{"formula": "Rb6Cu3MnTa2Se4S8", "sg": "Fddd", "xc": "HSE06 hybrid DFT", "calculated band gap [eV]": 0.75}
{"formula": "Li3Ag2Sc3In2O10", "sg": "P-3m1", "xc": "r2SCAN meta-GGA", "r2SCAN electronic dielectric constant": 4.48}
{"formula": "(001) Zn26PtO27 surface", "sg": "I4/mmm", "xc": "r2SCAN meta-GGA", "surface energy [J/m^2]": 0.70}
{"formula": "Sr2Bi3O6", "sg": "Imm2", "xc": "HSE06 hybrid DFT", "E_form [eV atom⁻¹]": -1.75}
{"formula": "PbCu6MnW8O32", "sg": "P1", "xc": "r²SCAN+U", "total magnetic moment per atom [μB per atom]": 0.00}
{"formula": "LiMg6Zn3Be3ScS14", "sg": "Pm", "case": "ion: Mn2+, site: Zn", "xc": "r²SCAN+U, scaled to measurement", "r²SCAN+U emission energy Eem of Mn²⁺ [eV]": 2.10}
{"formula": "(100) AgSbTe2 surface", "sg": "P4/mmm", "xc": "r²SCAN+rVV10", "remark": "perhaps lowered by a distortion", "surface energy [J/m^2]": 0.41}
{"formula": "Ba2SiSe2S2", "sg": "P21/m", "xc": "r²SCAN+rVV10", "mean atomic volume [Å^3/atom]": 28.4}